Calculated properties

Within r²SCAN, junitoite (CaZn2Si2O7·H2O) is found to have a position of the strongest Raman peak of 3466 cm^-1, a percentage contribution of the strongest mode to the total integrated Raman intensity of 21, a scattering efficiency of the strongest Raman line of 25 ×10⁻⁹ per cm per sr, a summed Raman efficiency ΣS_i (all peaks) of 120 ×10⁻⁹ per cm per sr and an average electronic dielectric constant of 2.83.